ωB97M-V/SMD//B3LYP-D4 gives the aqueous oxidation of the Si-Si bond of Si(OSiH3)3-SiH3 (a cluster model of silicon under its native oxide) by HO2⁻ (3 further explicit waters, etchant at 1 mol/L, multistep oxidation) (remark: this method missed its lab check; rough, as its top isn't a saddle) a gas-phase electronic component of the free-energy barrier at 25 °C of -56.1 kJ mol⁻¹, a continuum solvation component of the Gibbs free energy barrier at 25 °C of 29.8 kJ mol⁻¹, a zero-point correction to the Gibbs free energy barrier at 25 °C of 6.6 kJ mol⁻¹, a thermal enthalpy term in the activation free energy at 25 °C of -0.1 kJ mol⁻¹ and a −TΔS‡ at 25 °C of 56.2 kJ mol⁻¹.